Relaxed structures from a DFT study of H2O2 adsorbed on Ir(111) precovered with 2.9 CH2CHCH2 per nm²

They can include metastable forms and reference structures, such as a clean host or a free molecule. Learned potentials proposed many of the starting structures, and made any amorphous part.

A slab (C9H17Ir96O2), relaxed in rev-vdW-DF2 with the first 64 atoms held:
124
Lattice="10.9144 0 0 -5.4572 9.4522 0 0 0 27.5" pbc="T T F"
Ir 1.364 0.788 6
Ir 4.093 0.788 6
Ir 6.822 0.788 6
Ir 9.55 0.788 6
Ir 0 3.151 6
Ir 2.729 3.151 6
Ir 5.457 3.151 6
Ir 8.186 3.151 6
Ir -1.364 5.514 6
Ir 1.364 5.514 6
Ir 4.093 5.514 6
Ir 6.822 5.514 6
Ir -2.729 7.877 6
Ir 0 7.877 6
Ir 2.729 7.877 6
Ir 5.457 7.877 6
Ir 0 0 8.228
Ir 2.729 0 8.228
Ir 5.457 0 8.228
Ir 8.186 0 8.228
Ir -1.364 2.363 8.228
Ir 1.364 2.363 8.228
Ir 4.093 2.363 8.228
Ir 6.822 2.363 8.228
Ir -2.729 4.726 8.228
Ir 0 4.726 8.228
Ir 2.729 4.726 8.228
Ir 5.457 4.726 8.228
Ir -4.093 7.089 8.228
Ir -1.364 7.089 8.228
Ir 1.364 7.089 8.228
Ir 4.093 7.089 8.228
Ir 0 1.575 10.456
Ir 2.729 1.575 10.456
Ir 5.457 1.575 10.456
Ir 8.186 1.575 10.456
Ir -1.364 3.938 10.456
Ir 1.364 3.938 10.456
Ir 4.093 3.938 10.456
Ir 6.822 3.938 10.456
Ir -2.729 6.301 10.456
Ir 0 6.301 10.456
Ir 2.729 6.301 10.456
Ir 5.457 6.301 10.456
Ir -4.093 8.665 10.456
Ir -1.364 8.665 10.456
Ir 1.364 8.665 10.456
Ir 4.093 8.665 10.456
Ir 1.364 0.788 12.684
Ir 4.093 0.788 12.684
Ir 6.822 0.788 12.684
Ir 9.55 0.788 12.684
Ir 0 3.151 12.684
Ir 2.729 3.151 12.684
Ir 5.457 3.151 12.684
Ir 8.186 3.151 12.684
Ir -1.364 5.514 12.684
Ir 1.364 5.514 12.684
Ir 4.093 5.514 12.684
Ir 6.822 5.514 12.684
Ir -2.729 7.877 12.684
Ir 0 7.877 12.684
Ir 2.729 7.877 12.684
Ir 5.457 7.877 12.684
Ir 5.457 0.003 14.925
Ir 6.815 2.349 14.895
Ir -1.354 2.356 14.892
Ir 1.391 2.357 14.899
Ir 4.107 2.358 14.92
Ir -2.72 4.723 14.905
Ir 0.02 4.718 14.915
Ir 2.741 4.715 14.92
Ir 5.439 4.717 14.928
Ir -4.088 7.093 14.887
Ir -1.356 7.1 14.895
Ir 1.368 7.101 14.88
Ir 4.101 7.087 14.892
Ir -5.447 9.436 14.927
Ir -2.73 9.441 14.949
Ir 2.739 9.434 14.921
Ir 8.227 1.597 17.047
Ir 0.023 6.288 17.037
Ir 2.722 6.33 17.046
Ir 5.478 6.276 17.049
Ir 0.016 1.595 17.056
Ir 2.75 1.552 17.056
Ir 5.519 1.588 17.147
Ir -1.343 3.94 17.096
Ir 6.852 3.938 17.061
Ir -2.712 6.282 17.058
Ir 1.373 3.946 17.16
Ir -1.346 8.612 17.159
Ir -4.061 8.667 17.206
Ir 1.366 8.655 17.182
Ir 4.075 8.675 17.181
Ir 4.117 3.954 17.279
C 5.956 1.147 19.193
H 9.312 2.171 19.244
C -0.73 8.461 19.199
C 0.612 9.111 19.172
C 3.079 3.399 19.281
C 1.705 3.912 19.265
H 5.597 6.863 19.334
C 5.534 7.963 19.261
C 4.219 8.555 19.315
H 3.19 2.316 19.445
O -1.49 4.074 19.394
C 4.245 4.208 19.417
H -2.444 4.348 19.373
C -4.141 8.676 19.353
H 6.869 1.655 19.534
H -0.71 7.414 19.537
H 1.256 0.249 19.738
H 0.973 3.236 19.722
H 1.607 4.935 19.655
H 4.09 5.249 19.717
H 3.431 7.886 19.679
H -3.296 8.101 19.737
H 9.637 0.096 19.776
H 5.093 1.503 19.783
H 5.16 3.754 19.806
H 1.382 8.67 19.829
H -1.472 9.033 19.78
O -1.563 2.745 20.068

A slab (C9H17Ir96O2), relaxed in rev-vdW-DF2 with the first 64 atoms held:
124
Lattice="10.9144 0 0 -5.4572 9.4522 0 0 0 27.5" pbc="T T F"
Ir 1.364 0.788 6
Ir 4.093 0.788 6
Ir 6.822 0.788 6
Ir 9.55 0.788 6
Ir 0 3.151 6
Ir 2.729 3.151 6
Ir 5.457 3.151 6
Ir 8.186 3.151 6
Ir -1.364 5.514 6
Ir 1.364 5.514 6
Ir 4.093 5.514 6
Ir 6.822 5.514 6
Ir -2.729 7.877 6
Ir 0 7.877 6
Ir 2.729 7.877 6
Ir 5.457 7.877 6
Ir 0 0 8.228
Ir 2.729 0 8.228
Ir 5.457 0 8.228
Ir 8.186 0 8.228
Ir -1.364 2.363 8.228
Ir 1.364 2.363 8.228
Ir 4.093 2.363 8.228
Ir 6.822 2.363 8.228
Ir -2.729 4.726 8.228
Ir 0 4.726 8.228
Ir 2.729 4.726 8.228
Ir 5.457 4.726 8.228
Ir -4.093 7.089 8.228
Ir -1.364 7.089 8.228
Ir 1.364 7.089 8.228
Ir 4.093 7.089 8.228
Ir 0 1.575 10.456
Ir 2.729 1.575 10.456
Ir 5.457 1.575 10.456
Ir 8.186 1.575 10.456
Ir -1.364 3.938 10.456
Ir 1.364 3.938 10.456
Ir 4.093 3.938 10.456
Ir 6.822 3.938 10.456
Ir -2.729 6.301 10.456
Ir 0 6.301 10.456
Ir 2.729 6.301 10.456
Ir 5.457 6.301 10.456
Ir -4.093 8.665 10.456
Ir -1.364 8.665 10.456
Ir 1.364 8.665 10.456
Ir 4.093 8.665 10.456
Ir 1.364 0.788 12.684
Ir 4.093 0.788 12.684
Ir 6.822 0.788 12.684
Ir 9.55 0.788 12.684
Ir 0 3.151 12.684
Ir 2.729 3.151 12.684
Ir 5.457 3.151 12.684
Ir 8.186 3.151 12.684
Ir -1.364 5.514 12.684
Ir 1.364 5.514 12.684
Ir 4.093 5.514 12.684
Ir 6.822 5.514 12.684
Ir -2.729 7.877 12.684
Ir 0 7.877 12.684
Ir 2.729 7.877 12.684
Ir 5.457 7.877 12.684
Ir 2.746 0.015 14.91
Ir 5.464 0.001 14.925
Ir 4.097 2.349 14.913
Ir 6.818 2.35 14.894
Ir -1.367 2.37 14.912
Ir 1.39 2.359 14.917
Ir -2.717 4.726 14.918
Ir -0.008 4.72 14.89
Ir 2.724 4.741 14.911
Ir 5.457 4.72 14.884
Ir -4.071 7.077 14.919
Ir -1.37 7.087 14.894
Ir 1.369 7.087 14.922
Ir 4.083 7.079 14.902
Ir 2.721 9.44 14.894
Ir 5.459 9.445 14.897
Ir 1.352 3.935 17.048
Ir 6.795 3.919 17.048
Ir 4.114 3.963 17.044
Ir -0.006 6.294 17.032
Ir -1.37 8.64 17.049
Ir 4.123 8.67 17.046
Ir -0.001 1.569 17.064
Ir 8.192 1.565 17.062
Ir 5.464 6.281 17.061
Ir -4.098 8.668 17.059
Ir 5.486 1.566 17.169
Ir -1.368 3.909 17.183
Ir 1.364 8.652 17.172
Ir 2.712 1.577 17.292
Ir -2.742 6.302 17.303
Ir 2.74 6.277 17.292
C 5.082 1.606 19.261
C 3.703 2.116 19.284
C -1.556 4.26 19.277
C -1.821 5.709 19.306
C 2.68 7.331 19.309
C 1.582 8.311 19.265
H -5.27 9.137 19.34
H 9.595 1.22 19.365
C 2.551 1.3 19.441
C 2.518 5.922 19.419
C -3.112 6.299 19.433
H 3.584 3.194 19.454
H -0.957 6.355 19.506
H 3.668 7.744 19.538
H 2.705 0.255 19.727
H 5.161 0.589 19.662
H 5.806 2.281 19.735
H 8.524 3.66 19.667
H 1.532 5.516 19.667
H 6.958 5.652 19.692
H 0.633 7.926 19.666
H 1.852 9.264 19.74
H 1.625 1.741 19.813
H -0.611 3.975 19.758
H 3.357 5.346 19.817
H -3.19 7.316 19.826
O -0.667 1.227 20.119
O 5.174 9.276 20.212

A slab (C9H17Ir96O2), relaxed in rev-vdW-DF2 with the first 64 atoms held:
124
Lattice="10.9144 0 0 -5.4572 9.4522 0 0 0 27.5" pbc="T T F"
Ir 1.364 0.788 6
Ir 4.093 0.788 6
Ir 6.822 0.788 6
Ir 9.55 0.788 6
Ir 0 3.151 6
Ir 2.729 3.151 6
Ir 5.457 3.151 6
Ir 8.186 3.151 6
Ir -1.364 5.514 6
Ir 1.364 5.514 6
Ir 4.093 5.514 6
Ir 6.822 5.514 6
Ir -2.729 7.877 6
Ir 0 7.877 6
Ir 2.729 7.877 6
Ir 5.457 7.877 6
Ir 0 0 8.228
Ir 2.729 0 8.228
Ir 5.457 0 8.228
Ir 8.186 0 8.228
Ir -1.364 2.363 8.228
Ir 1.364 2.363 8.228
Ir 4.093 2.363 8.228
Ir 6.822 2.363 8.228
Ir -2.729 4.726 8.228
Ir 0 4.726 8.228
Ir 2.729 4.726 8.228
Ir 5.457 4.726 8.228
Ir -4.093 7.089 8.228
Ir -1.364 7.089 8.228
Ir 1.364 7.089 8.228
Ir 4.093 7.089 8.228
Ir 0 1.575 10.456
Ir 2.729 1.575 10.456
Ir 5.457 1.575 10.456
Ir 8.186 1.575 10.456
Ir -1.364 3.938 10.456
Ir 1.364 3.938 10.456
Ir 4.093 3.938 10.456
Ir 6.822 3.938 10.456
Ir -2.729 6.301 10.456
Ir 0 6.301 10.456
Ir 2.729 6.301 10.456
Ir 5.457 6.301 10.456
Ir -4.093 8.665 10.456
Ir -1.364 8.665 10.456
Ir 1.364 8.665 10.456
Ir 4.093 8.665 10.456
Ir 1.364 0.788 12.684
Ir 4.093 0.788 12.684
Ir 6.822 0.788 12.684
Ir 9.55 0.788 12.684
Ir 0 3.151 12.684
Ir 2.729 3.151 12.684
Ir 5.457 3.151 12.684
Ir 8.186 3.151 12.684
Ir -1.364 5.514 12.684
Ir 1.364 5.514 12.684
Ir 4.093 5.514 12.684
Ir 6.822 5.514 12.684
Ir -2.729 7.877 12.684
Ir 0 7.877 12.684
Ir 2.729 7.877 12.684
Ir 5.457 7.877 12.684
Ir 5.466 0.006 14.918
Ir -1.355 2.363 14.901
Ir 1.382 2.356 14.893
Ir 4.099 2.353 14.922
Ir 6.814 2.351 14.896
Ir -2.725 4.729 14.89
Ir 0.005 4.738 14.92
Ir 2.741 4.716 14.883
Ir 5.452 4.732 14.926
Ir -4.095 7.096 14.925
Ir -1.349 7.104 14.895
Ir 1.367 7.095 14.92
Ir 4.102 7.083 14.892
Ir -5.447 9.441 14.886
Ir -2.732 9.447 14.949
Ir 2.719 9.427 14.926
Ir 1.375 3.946 17.04
Ir 6.874 3.939 17.045
Ir 2.766 6.261 17.048
Ir 0 1.577 17.057
Ir 5.51 1.603 17.147
Ir 8.21 1.582 17.057
Ir -1.343 3.938 17.103
Ir -2.69 6.285 17.055
Ir -1.36 8.678 17.053
Ir 4.095 8.675 17.052
Ir 2.693 1.599 17.158
Ir 4.092 3.923 17.185
Ir 0.021 6.292 17.156
Ir 5.473 6.265 17.179
Ir -4.059 8.666 17.195
Ir 1.399 8.655 17.276
C 2.883 2.183 19.204
C 5.348 2.196 19.192
C 4.11 3.03 19.171
H -0.905 2.107 19.278
C 5.503 6.389 19.32
C 0.175 6.603 19.259
C 5.611 7.825 19.28
C 0.426 8.049 19.282
C -4.08 8.569 19.342
H 8.38 3.75 19.358
O -1.558 3.907 19.43
H 4.679 8.406 19.376
C 1.718 8.637 19.411
H 6.239 2.751 19.523
H -0.448 8.692 19.462
H 1.984 2.712 19.554
H 1.285 0.133 19.733
H 6.378 5.864 19.72
H 1.007 6.002 19.651
H 4.552 6.006 19.703
H -0.777 6.31 19.717
H -3.205 8.024 19.715
H 2.535 7.969 19.701
H 7.264 0.203 19.799
H 3.022 1.25 19.775
H 5.246 1.278 19.796
H 4.106 3.916 19.83
O -1.094 2.666 20.093

A slab (C9H17Ir96O2), relaxed in rev-vdW-DF2 with the first 64 atoms held:
124
Lattice="10.9144 0 0 -5.4572 9.4522 0 0 0 27.5" pbc="T T F"
Ir 1.364 0.788 6
Ir 4.093 0.788 6
Ir 6.822 0.788 6
Ir 9.55 0.788 6
Ir 0 3.151 6
Ir 2.729 3.151 6
Ir 5.457 3.151 6
Ir 8.186 3.151 6
Ir -1.364 5.514 6
Ir 1.364 5.514 6
Ir 4.093 5.514 6
Ir 6.822 5.514 6
Ir -2.729 7.877 6
Ir 0 7.877 6
Ir 2.729 7.877 6
Ir 5.457 7.877 6
Ir 0 0 8.228
Ir 2.729 0 8.228
Ir 5.457 0 8.228
Ir 8.186 0 8.228
Ir -1.364 2.363 8.228
Ir 1.364 2.363 8.228
Ir 4.093 2.363 8.228
Ir 6.822 2.363 8.228
Ir -2.729 4.726 8.228
Ir 0 4.726 8.228
Ir 2.729 4.726 8.228
Ir 5.457 4.726 8.228
Ir -4.093 7.089 8.228
Ir -1.364 7.089 8.228
Ir 1.364 7.089 8.228
Ir 4.093 7.089 8.228
Ir 0 1.575 10.456
Ir 2.729 1.575 10.456
Ir 5.457 1.575 10.456
Ir 8.186 1.575 10.456
Ir -1.364 3.938 10.456
Ir 1.364 3.938 10.456
Ir 4.093 3.938 10.456
Ir 6.822 3.938 10.456
Ir -2.729 6.301 10.456
Ir 0 6.301 10.456
Ir 2.729 6.301 10.456
Ir 5.457 6.301 10.456
Ir -4.093 8.665 10.456
Ir -1.364 8.665 10.456
Ir 1.364 8.665 10.456
Ir 4.093 8.665 10.456
Ir 1.364 0.788 12.684
Ir 4.093 0.788 12.684
Ir 6.822 0.788 12.684
Ir 9.55 0.788 12.684
Ir 0 3.151 12.684
Ir 2.729 3.151 12.684
Ir 5.457 3.151 12.684
Ir 8.186 3.151 12.684
Ir -1.364 5.514 12.684
Ir 1.364 5.514 12.684
Ir 4.093 5.514 12.684
Ir 6.822 5.514 12.684
Ir -2.729 7.877 12.684
Ir 0 7.877 12.684
Ir 2.729 7.877 12.684
Ir 5.457 7.877 12.684
Ir 8.194 0.004 14.918
Ir -1.358 2.354 14.928
Ir 1.363 2.356 14.892
Ir 4.102 2.361 14.908
Ir 6.843 2.362 14.896
Ir -2.706 4.74 14.931
Ir -0.002 4.724 14.907
Ir 2.729 4.737 14.9
Ir 5.465 4.733 14.897
Ir -4.069 7.091 14.929
Ir -1.352 7.073 14.922
Ir 1.367 7.089 14.923
Ir 4.086 7.1 14.888
Ir -5.436 9.448 14.93
Ir -2.719 9.432 14.895
Ir 0.008 9.428 14.901
Ir 1.395 3.917 17.027
Ir 6.796 3.943 17.042
Ir 4.12 8.665 17.046
Ir 0.055 1.579 17.149
Ir 2.76 1.569 17.057
Ir 5.46 1.567 17.068
Ir 4.091 3.932 17.098
Ir 5.425 6.292 17.065
Ir -1.308 8.674 17.058
Ir 8.149 1.597 17.153
Ir -1.339 3.901 17.169
Ir -2.728 6.26 17.206
Ir 0.023 6.258 17.155
Ir 2.738 6.314 17.179
Ir -4.098 8.666 17.168
Ir 1.401 8.693 17.165
C -0.13 2.122 19.198
C 8.311 2.233 19.189
C -1.329 3.008 19.165
C 0.628 6.13 19.198
C 1.981 6.753 19.176
C 1.916 8.241 19.189
H 5.056 5.379 19.308
C -2.794 7.676 19.275
C -3.952 8.54 19.299
H 4.656 2.983 19.427
O 4.044 3.761 19.395
C -2.821 6.249 19.359
H -1.811 8.169 19.369
H 7.445 2.835 19.504
H 2.87 8.707 19.48
H 0.783 2.619 19.558
H 0.637 5.089 19.55
H 1.701 0.093 19.689
H -1.922 5.77 19.749
H 7.167 5.792 19.717
H 6.05 8.088 19.707
H -0.293 1.183 19.754
H 8.356 1.306 19.786
H -1.288 3.895 19.821
H 2.745 6.285 19.82
H -0.103 6.72 19.777
H 1.093 8.664 19.793
O 4.845 4.806 20.105

A slab (C9H17Ir96O2), relaxed in rev-vdW-DF2 with the first 64 atoms held:
124
Lattice="10.9144 0 0 -5.4572 9.4522 0 0 0 27.5" pbc="T T F"
Ir 1.364 0.788 6
Ir 4.093 0.788 6
Ir 6.822 0.788 6
Ir 9.55 0.788 6
Ir 0 3.151 6
Ir 2.729 3.151 6
Ir 5.457 3.151 6
Ir 8.186 3.151 6
Ir -1.364 5.514 6
Ir 1.364 5.514 6
Ir 4.093 5.514 6
Ir 6.822 5.514 6
Ir -2.729 7.877 6
Ir 0 7.877 6
Ir 2.729 7.877 6
Ir 5.457 7.877 6
Ir 0 0 8.228
Ir 2.729 0 8.228
Ir 5.457 0 8.228
Ir 8.186 0 8.228
Ir -1.364 2.363 8.228
Ir 1.364 2.363 8.228
Ir 4.093 2.363 8.228
Ir 6.822 2.363 8.228
Ir -2.729 4.726 8.228
Ir 0 4.726 8.228
Ir 2.729 4.726 8.228
Ir 5.457 4.726 8.228
Ir -4.093 7.089 8.228
Ir -1.364 7.089 8.228
Ir 1.364 7.089 8.228
Ir 4.093 7.089 8.228
Ir 0 1.575 10.456
Ir 2.729 1.575 10.456
Ir 5.457 1.575 10.456
Ir 8.186 1.575 10.456
Ir -1.364 3.938 10.456
Ir 1.364 3.938 10.456
Ir 4.093 3.938 10.456
Ir 6.822 3.938 10.456
Ir -2.729 6.301 10.456
Ir 0 6.301 10.456
Ir 2.729 6.301 10.456
Ir 5.457 6.301 10.456
Ir -4.093 8.665 10.456
Ir -1.364 8.665 10.456
Ir 1.364 8.665 10.456
Ir 4.093 8.665 10.456
Ir 1.364 0.788 12.684
Ir 4.093 0.788 12.684
Ir 6.822 0.788 12.684
Ir 9.55 0.788 12.684
Ir 0 3.151 12.684
Ir 2.729 3.151 12.684
Ir 5.457 3.151 12.684
Ir 8.186 3.151 12.684
Ir -1.364 5.514 12.684
Ir 1.364 5.514 12.684
Ir 4.093 5.514 12.684
Ir 6.822 5.514 12.684
Ir -2.729 7.877 12.684
Ir 0 7.877 12.684
Ir 2.729 7.877 12.684
Ir 5.457 7.877 12.684
Ir 2.735 0.005 14.944
Ir -1.347 2.363 14.908
Ir 1.386 2.356 14.892
Ir 4.091 2.363 14.933
Ir 6.831 2.375 14.883
Ir -2.72 4.738 14.908
Ir 0.015 4.73 14.926
Ir 2.743 4.729 14.905
Ir 5.449 4.73 14.931
Ir -4.084 7.081 14.928
Ir -1.363 7.082 14.914
Ir 1.372 7.087 14.921
Ir 4.095 7.074 14.906
Ir -5.438 9.428 14.88
Ir 0.001 9.445 14.892
Ir 2.733 9.435 14.89
Ir 1.369 3.909 17.037
Ir -1.297 8.665 17.047
Ir 4.119 8.691 17.029
Ir 0.016 1.544 17.067
Ir 5.523 1.565 17.054
Ir 8.198 1.582 17.06
Ir -1.345 3.917 17.104
Ir 6.851 3.924 17.061
Ir -2.686 6.31 17.15
Ir 0.018 6.275 17.148
Ir 2.748 1.538 17.241
Ir 4.136 3.93 17.159
Ir 2.721 6.318 17.167
Ir 5.432 6.308 17.15
Ir -4.105 8.641 17.181
Ir 1.402 8.703 17.167
C 0.611 6.128 19.189
C 1.958 6.77 19.166
C 5.641 6.801 19.207
C -2.804 6.979 19.176
C -4.096 7.713 19.172
C 1.869 8.261 19.197
H -0.534 2.188 19.288
C 2.864 2.842 19.302
C 4.041 3.695 19.277
C 2.888 1.421 19.392
H 8.453 3.374 19.351
O -1.569 3.808 19.397
H -1.95 7.621 19.446
H 1.893 3.33 19.463
H 0.615 5.087 19.537
H 2.797 8.758 19.515
H 4.958 3.208 19.636
H 4.731 7.277 19.594
H 3.829 0.952 19.699
H 3.89 4.679 19.73
H 5.837 5.854 19.737
H 1.991 0.944 19.793
H -2.785 6.062 19.79
H 2.724 6.321 19.824
H -0.144 6.695 19.758
H -4.165 8.596 19.829
H 1.021 8.649 19.787
O -0.75 2.779 20.078

A slab (C9H15Ir96), relaxed in rev-vdW-DF2 with the first 64 atoms held:
120
Lattice="10.9144 0 0 -5.4572 9.4522 0 0 0 27.5" pbc="T T F"
Ir 1.364 0.788 6
Ir 4.093 0.788 6
Ir 6.822 0.788 6
Ir 9.55 0.788 6
Ir 0 3.151 6
Ir 2.729 3.151 6
Ir 5.457 3.151 6
Ir 8.186 3.151 6
Ir -1.364 5.514 6
Ir 1.364 5.514 6
Ir 4.093 5.514 6
Ir 6.822 5.514 6
Ir -2.729 7.877 6
Ir 0 7.877 6
Ir 2.729 7.877 6
Ir 5.457 7.877 6
Ir 0 0 8.228
Ir 2.729 0 8.228
Ir 5.457 0 8.228
Ir 8.186 0 8.228
Ir -1.364 2.363 8.228
Ir 1.364 2.363 8.228
Ir 4.093 2.363 8.228
Ir 6.822 2.363 8.228
Ir -2.729 4.726 8.228
Ir 0 4.726 8.228
Ir 2.729 4.726 8.228
Ir 5.457 4.726 8.228
Ir -4.093 7.089 8.228
Ir -1.364 7.089 8.228
Ir 1.364 7.089 8.228
Ir 4.093 7.089 8.228
Ir 0 1.575 10.456
Ir 2.729 1.575 10.456
Ir 5.457 1.575 10.456
Ir 8.186 1.575 10.456
Ir -1.364 3.938 10.456
Ir 1.364 3.938 10.456
Ir 4.093 3.938 10.456
Ir 6.822 3.938 10.456
Ir -2.729 6.301 10.456
Ir 0 6.301 10.456
Ir 2.729 6.301 10.456
Ir 5.457 6.301 10.456
Ir -4.093 8.665 10.456
Ir -1.364 8.665 10.456
Ir 1.364 8.665 10.456
Ir 4.093 8.665 10.456
Ir 1.364 0.788 12.684
Ir 4.093 0.788 12.684
Ir 6.822 0.788 12.684
Ir 9.55 0.788 12.684
Ir 0 3.151 12.684
Ir 2.729 3.151 12.684
Ir 5.457 3.151 12.684
Ir 8.186 3.151 12.684
Ir -1.364 5.514 12.684
Ir 1.364 5.514 12.684
Ir 4.093 5.514 12.684
Ir 6.822 5.514 12.684
Ir -2.729 7.877 12.684
Ir 0 7.877 12.684
Ir 2.729 7.877 12.684
Ir 5.457 7.877 12.684
Ir 2.746 0.013 14.91
Ir 5.463 0.003 14.925
Ir 6.818 2.349 14.896
Ir -1.366 2.371 14.909
Ir 1.39 2.36 14.918
Ir 4.095 2.35 14.913
Ir -2.717 4.725 14.919
Ir -0.008 4.721 14.891
Ir 2.723 4.743 14.916
Ir 5.457 4.719 14.881
Ir -4.069 7.077 14.917
Ir -1.369 7.085 14.896
Ir 1.37 7.088 14.922
Ir 4.085 7.081 14.901
Ir 2.72 9.441 14.892
Ir 5.459 9.445 14.894
Ir 6.791 3.916 17.049
Ir 4.114 3.962 17.043
Ir 0 6.294 17.036
Ir -1.366 8.637 17.049
Ir 4.132 8.677 17.047
Ir -0.01 1.564 17.064
Ir 8.192 1.57 17.055
Ir 1.352 3.937 17.053
Ir 5.468 6.28 17.057
Ir -4.098 8.665 17.052
Ir 5.477 1.567 17.177
Ir -1.365 3.906 17.183
Ir 1.364 8.657 17.166
Ir 2.702 1.574 17.299
Ir -2.739 6.298 17.306
Ir 2.748 6.28 17.292
C 5.023 1.58 19.262
C 3.632 2.07 19.288
C -1.553 4.26 19.274
C -1.831 5.709 19.305
C 2.749 7.399 19.282
C 1.63 8.355 19.258
C 2.488 1.232 19.427
C 2.615 5.987 19.426
C -3.128 6.287 19.43
H 3.498 3.14 19.486
H -0.972 6.362 19.51
H 3.746 7.828 19.456
H 2.643 0.182 19.691
H 5.116 0.558 19.651
H 8.535 3.649 19.663
H 1.642 5.581 19.721
H 6.947 5.631 19.682
H 0.702 7.948 19.684
H 1.886 9.322 19.71
H 1.555 1.662 19.798
H 5.732 2.259 19.755
H -0.602 3.991 19.754
H 3.474 5.427 19.805
H -3.218 7.303 19.821
